DFT results

Q: What does r2SCAN meta-GGA give for the lithium hafnium nitride Li₃Hf₉N₁₁ (P3̄m1)?
A: The elastic shear modulus is 162 GPa and the Young's modulus E is 395 GPa.

Q: What does r2SCAN meta-GGA give for the zinc molybdenum oxide ZnMo₂O₇ (P2₁)?
A: The elastic shear modulus is 15 GPa and the Young's modulus E is 33 GPa.

Task: estimate the r2SCAN+rVV10 result for BaSr3In2O6Cl2 (P-421m).
Answer: elastic shear modulus 41 GPa and Young's modulus E 106 GPa

Task: estimate the r2SCAN meta-GGA result for the barium zirconium technetium arsenide BaZr₄Tc₃As (P4/nmm).
Answer: elastic shear modulus 28 GPa and Young's modulus E 69 GPa